formula & case & method & remark & result \\
\hline
molecular O2 at an interstitial site in a-In-Zn-O (In:Zn atomic ratio 1:2) & relative to O2 in the gas phase, Fermi level at the CBM, averaged over positions next to voids & r2SCAN & a learned potential made the glass; not checked against measurements, and a related check on crystals missed; without dispersion & formation energy at charge 0 0.93 eV \\
V_N near the Al0.5Ga0.5N/GaN(0001) interface, with the Al0.5Ga0.5N pseudomorphic & 1.6 Å into the GaN from interface 1, the Ga face, (0001), of GaN against Al0.5Ga0.5N, at a site bonded to 4 Ga, Fermi level at the VBM of GaN, against N2 molecules & r2SCAN & one site in one model; not checked against measurements & formation energy of the defect with charge q = +3 2.07 eV; formation energy of the defect with charge q = +2 1.96 eV; formation energy of the defect with charge q = +1 1.83 eV; formation energy of the defect with charge q = 0 4.27 eV; formation energy of the defect with charge q = -1 6.87 eV \\
Al(CH3CH(CH2)CH3)(MeCp) adsorbed on Al-terminated D023-ZrAl3(110) & - & rev-vdW-DF2 & this method missed its lab check; some starts fell apart, so it may be short-lived & formation energy (reference species: Al(s), CH4(g), H2(g)) 7.50 eV \\
an O vacancy near the interface of HfO2 on GaN(0001) & 3.7 Å into the amorphous HfO2 from interface 1, the Ga face, (0001), of GaN against HfO2, at a site bonded to 3 Hf, Fermi level at the VBM of GaN, against O2 molecules & HSE06 & one site in one model; includes a wider rearrangement of the stack; not converged with the cell's size; a lower structure may be missing; not checked against measurements & formation energy of the defect with charge q = +2 -1.57 eV \\
V_Si near the interface of SiO2 on a strain-relaxed Si0.5Ge0.5(001) substrate & distance 4.9 Å into Si0.5Ge0.5 from interface 2, 2 Ge + 2 Si coordinated site, E_F at VBM of Si0.5Ge0.5, elemental Si reference & HISS & one site in one model; the defect moves or rebonds away from this site; its rebonding leaves an atom further out short of a bond; not checked against measurements & formation energy of the defect with charge q = -2 4.10 eV \\
Al(CH3)3Cl adsorbed on the Al-terminated NiAl(100) surface & - & RPBE//rev-vdW-DF2 & the same calculation in rev-vdW-DF2 missed its lab check; a bond is so stretched that an adsorbate may be little more than its pieces; some starts fell apart, so it may be short-lived & formation energy referenced to solid Al and gas-phase CH4, HCl and H2 0.26 eV \\
H interstitial defect in the vicinity of the nitrided SiO2/4H-SiC{0001} polar-face interface & 0.3 Å into the amorphous SiO2 from interface 2, the C face, (000-1), of 4H-SiC against nitrided SiO2, bonded to 1 N at charge +1, bonded to 1 C at charge -1, Fermi level at the VBM of 4H-SiC, against H2 molecules & HSE06 & one site in one model; includes a wider rearrangement of the stack; its rebonding leaves an atom further out short of a bond; not checked against measurements & formation energy of the defect with charge q = 0 0.15 eV; formation energy of the defect with charge q = -1 1.64 eV \\
interstitial N2 molecule in 2:1:2 amorphous In-Ga-Zn oxide (ratio In:Ga:Zn) & void-adjacent site where it sits as molecular N2 in charge state 0, neither N bonded to a metal, E_F at the CBM, relative to N2 gas & r2SCAN & a learned potential made the glass; not checked against measurements; without dispersion; one site in one model; includes a lasting rearrangement of the glass & formation energy at charge 0 1.11 eV \\
SiH2CH3/NbSi2(10-12) (Si termination, CH3O precoverage 7.8 nm⁻²) & simulation cell of 1.53 nm² in the surface plane & rev-vdW-DF2 & this method missed its lab check on clean surfaces; the surface itself rearranges; an adsorbed state may be short-lived & E_form (ref. CH4(g), SiH4(g), H2(g)) 0.56 eV; E_ads − E_ads(clean surface), positive if weaker 1.41 eV \\
SiClCH2CHCH2 adsorbed on Co/Si-terminated CoSi2(110) & - & RPBE//rev-vdW-DF2 & the same calculation in rev-vdW-DF2 missed its lab check; the surface itself rearranges & ΔE_f [CH4(g)/SiH4(g)/HCl(g)/H2(g) reference] 1.91 eV \\
Ir(cyclo[C(CH2CH2)CHCHCHCH])(cyclohexa-1,3-diene) on Ir(100) & chd: 1,3-cyclohexadiene & optB88-vdW//rev-vdW-DF2 & the same calculation in rev-vdW-DF2 missed its lab check; an adsorbate's ring lies on the surface, and has nearly left its metal; some starts fell apart, so it may be short-lived & formation energy (reference species: Ir(s), CH4(g), H2(g)) 9.19 eV \\
V_O near the a-Al2O3/1L-MoS2 interface & interface 2, 2.8 Å into a-Al2O3, site CN = 3 (Al), ε_F at VBM of ML-MoS2, μ set by the O2 molecule & HSE06+D3(BJ) & one site in one model; a nearby site is lower; a lower state of another sort isn't counted; a lower structure may be missing; not checked against measurements & formation energy of the defect with charge q = +2 1.52 eV \\
F interstitial in amorphous InGaZnO4 (cooling rate 3 K/ps) & site hosting it as a fluoride ion at q = -1, F bound to Ga, Zn and In at 2.00, 2.13 and 2.30 Å respectively, Fermi energy at the conduction band edge, ½F2 reference & HISS & a learned potential made the glass; not checked against measurements; one site in one model; includes a lasting rearrangement of the glass & formation energy at charge -1 -3.95 eV \\
TiI/Al3Ti(110) (Al termination, Al(CH3) precoverage 5.7 nm⁻²) & simulation cell of 1.4 nm² in the surface plane & RPBE//rev-vdW-DF2 & the same calculation in rev-vdW-DF2 missed its lab check on clean surfaces; the layer rearranges into a lower form than its reference; the search may have missed a lower arrangement of the layer & formation energy (reference species: Ti(s), HI(g), H2(g)) -1.36 eV; E_ads − E_ads(clean surface), positive if weaker 0.13 eV \\
SiH3 adsorbed on Br-precovered Mo(321) with 7.2 Br atoms per nm² & simulation cell of 1.11 nm² in the surface plane & r2SCAN+rVV10//rev-vdW-DF2 & the same calculation in rev-vdW-DF2 missed its lab check on clean surfaces; an adsorbed state may be short-lived & formation energy relative to SiH4(g) and H2(g) -1.68 eV; E_ads − E_ads(clean surface), positive if weaker 1.05 eV \\
Cl_O in amorphous Ga-Zn oxide (Ga:Zn = 5:1) & O position with first-shell Ga at 1.79, 1.88, 1.91 Å in the undefected host, E_F at the CB minimum, (1/2)Cl2 and (1/2)O2 as energy references & r2SCAN & a learned potential made the glass; not checked against measurements; one site in one model & formation energy at charge +1 3.05 eV \\